DFT results

When BaCaAlF7 (space group P2/c) is calculated with DFT-r2SCAN, the bulk elastic modulus is 69 GPa.

When AgCsO8Se2 (space group #12) is calculated with DFT-r2SCAN, the bulk elastic modulus is 23 GPa.

We ran DFT-r2SCAN on AlGaSe3 (space group #9) and found that its bulk elastic modulus is 35 GPa.

When ZnInPS (space group R3m) is calculated with DFT-r2SCAN, the bulk elastic modulus is 69 GPa.

We ran r2SCAN+rVV10 on Bi2ClLaO4 (space group #123) and found that its bulk elastic modulus is 76 GPa.

We ran r2SCAN+rVV10 on La3Sn2Zn (space group #62) and found that its bulk elastic modulus is 52 GPa.

When BaGe2O5 (space group #15) is calculated with DFT-r2SCAN, the bulk elastic modulus is 46 GPa.

When CCdTi2 (space group #194) is calculated with DFT-PBEsol, the bulk elastic modulus is 127 GPa.